Calculated properties

We ran r²SCAN on As on Te's site in zinc-blende CdTe (F-43m) (charge -1) (remark: such values missed their lab check, which had only other elements) and found that its Cd 3d binding-energy shift from the defect-free crystal in the initial-state approximation (average of 4 atoms 2.6 Å from the defect center) is -0.57 eV and its Te 3d binding-energy shift from the defect-free crystal in the initial-state approximation (average of 12 atoms 4.6 Å from the defect center) is -0.30 eV.